{"formula": "V2GeO4F2", "sg": "Pnma", "case": "biaxially strained by +1% in the (100) plane", "xc": "DFT-HSE06", "calculated bandgap energy [eV]": 3.12}
{"formula": "ordered Mg0.5Zn0.5S0.75Se0.25", "sg": "P3m1", "xc": "DFT-PBEsol", "calculated bandgap energy [eV]": 1.90}